Within DD-RSH-CAM with spin-orbit coupling, K2InCl3 in Cmmm is found to have a theoretical lowest direct band-to-band transition energy minus band gap in DD-RSH-CAM of 0.23 eV.
NaPd8 in I4/mmm was studied in DFT-r2SCAN (remark: the magnetic order is undecided), where its largest local moment equals 0.07 μB, its saturation magnetization equals 0.05 T, its absolute spin polarisation at the Fermi level equals 1 % and its energy gain of the FM state over the most stable alternative spin configuration equals 0.0 meV per magnetic atom.
Within DFT-PBE, CeCu2Ge2 in I4/mmm is found to have a density of 7.74 g/cm3, an E_compound − E_competing phases of -70 meV/atom, an atomisation energy per atom of 4.28 eV/atom and a DOS at E_F of 1.15 per eV per atom.
Within DFT-r2SCAN, Y2PdSi3 in P6/mmm is found to have a theoretical band gap of 0.0 eV.